Simulation summary

ωB97M-V//ωB97X-D3(BJ) predicts that the gas-phase dissociation Ir(acac)(CO)2 → Ir(acac)(CO) + CO (acac: acetylacetonato) (remark: not checked against measurements; far from the other functionals) has a bond dissociation energy at 0 K of 2.82 eV.
r2SCAN predicts that a freestanding [10-10]-oriented nanowire, 0.92 nm in diameter, of molybdenum monophosphide (MoP) (P-6m2, #187) (26 atoms/cell, cell formula Mo13P13) (remark: not checked against measurements; magnetic here, unlike the bulk, perhaps spuriously) has an excess energy over the bulk crystal (0 K) of 1.025 eV/atom and an excess energy per nominal surface area (0 K) of 2.63 J/m².
rev-vdW-DF2 with HSE06 band edges predicts that Te on S's site in 2H-WS2 (P63/mmc) (with the pure elements as reservoirs) (remark: not converged with the cell's size; not checked against measurements) has a formation energy with Fermi level in mid gap of 1.46 eV and a most stable charge with Fermi level in mid gap of 0.00 e.
PBE0-D3(BJ)//ωB97X-D3(BJ) gives gaseous InCl2(NC4H8) (name: dichloro(pyrrolidino)indium) (remark: not checked against measurements; the ion is at best metastable) an adiabatic ionization energy of 7.57 eV.
ωB97M-V/SMD//B3LYP-D4 predicts that the H3PO4-aided aqueous reaction of water with the SiO2 model cluster SiF3-OSi(OH)3 that breaks the Si–O bond (3 additional explicit water molecules, 1 M etchant, associative pathway, not the lowest path found) (remark: this method missed its lab check; rough, as a constrained structure stands in for a saddle) has a Gibbs energy barrier at 25 °C (largest rise from the reactants or any minimum reached first) of 43.9 kJ/mol.
harmonic transition-state theory on rev-vdW-DF2 predicts that acac_ad + H2O_ad → Hacac_ad + OH_ad on the (111) surface of Mo (Hacac: acetylacetone (enol), acac: acetylacetonate) (remark: this method missed its lab check on barriers) has a log10 of the forward rate constant in s⁻¹ (200 °C, per site at unit coverages) of 11.2, a log10 of the forward rate constant in s⁻¹ (300 °C, per site at unit coverages) of 11.3, a log10 of the forward rate constant in s⁻¹ (400 °C, per site at unit coverages) of 11.4 and a log10 of the backward rate constant in s⁻¹ (300 °C, per site at unit coverages) of 12.5.
r²SCAN+rVV10 gives the reaction O-H* + AlMe3 → O-AlMe2* + CH4 (AlMe3 = trimethylaluminium) at a full inhibitor layer of bis(dimethylamino)dimethylsilane (bound by SiMe2(NMe2)2 + H* → SiC4H12N* + C2H7N; 2.1 per nm²) on a-SiO2 with a surface OH coverage of 4.1 per nm² (slab cell with a surface area of 1.45 nm²) (remark: one patch of a glass that a learned potential made; the slab has a lower form) a Bader charge of the reacting O atom at the transition state of -1.58 e, a Bader charge of the reacting H atom at the transition state of 0.56 e, a Bader charge of the reacting Al atom at the transition state of 2.42 e and a Bader charge of the reacting C atom at the transition state of -0.70 e.
optB88-vdW//rev-vdW-DF2 gives SiICH2CHCH2* -> SiCH2CHCH2* + I* on RhSi(011) with the MnP structure, Si-terminated, in the b < a < c setting (remark: not checked against measurements) a reaction energy (each species adsorbed separately) of -0.01 eV.